Computed values

We ran r²SCAN ΔSCF on r²SCAN+rVV10 geometries on an I atom (bonded to Si; accepting an H bond from O) of intact adsorbed SiH2I2 on amorphous Al2O3 bearing 7.2 OH groups per square nanometer (at a coverage of 0.90/nm²) (remark: not checked against measurements; one small patch, and a learned potential made the glass; the surface is metastable, as it has a lower form; partly dissociated, with a bond stretched by over 18%; a bond of the surface opens) and found that its ΔBE(I 3d5/2) vs. I bonded to Si in SiH2I2(g) is -1.18 eV, its I 3d5/2 CLS in the initial-state approximation, relative to I bonded to Si in isolated SiH2I2 molecules is -0.38 eV and its final-state contribution to the I 3d5/2 core-level shift relative to I bonded to Si in gas-phase SiH2I2 is -0.80 eV.